{"compound": "antipolar Pbca HfO₂ (211) slab in vacuum (2 cation layers)", "system": "indices in the a, b, c = 10.0, 5.2, 5.0 Å setting, adsorbate-free", "method": "r2SCAN+rVV10", "remark": "not checked against measurements; the k-mesh can miss a band edge", "ionisation energy (mean of both faces) [eV]": 6.93, "electron affinity (mean of both faces) [eV]": 2.62, "calculated band gap (counting any surface states) [eV]": 4.31}
{"compound": "freestanding (001)-oriented tetragonal Hf₀.₅Zr₀.₅O₂ (P42/nmc) thin film with a thickness of 4 cation layers", "system": "indices defined for lattice constants 3.6, 3.6, 5.2 Å, hafnium and zirconium occupying alternate planes, nothing adsorbed", "method": "r2SCAN+rVV10", "remark": "the same calculation in HSE06 missed its lab check; it may have no barrier to the lower form; only metastable; the k-mesh can miss a band edge", "ionisation energy (from the bulk band edge, mean of both faces) [eV]": 8.08}
{"compound": "a free-standing (011) film of 6 cation layers cut from polar orthorhombic (Pca21) ZrO2", "system": "polar axis c, 1×2 cell, with 1 × (O²⁻ added on the positive face and O²⁻ taken off on the negative face) per 76 Å² cell", "method": "r2SCAN+rVV10", "remark": "the same calculation in HSE06 missed its lab check; the k-mesh can miss a band edge", "ionisation energy (from the bulk band edge, polarization's positive face) [eV]": 6.38, "ionisation energy (from the bulk band edge, polarization's negative face) [eV]": 6.08}